Computed values

- NH4In2I3 (P3m1), gap: HSE06, wavelength: 1064, thickness: 500: r2SCAN with independent particles and HSE06's gap, at 1064 nm n at 1064 nm (for ħω < direct E_g) 2.49, birefringence at 1064 nm (if below the direct band gap) 0.038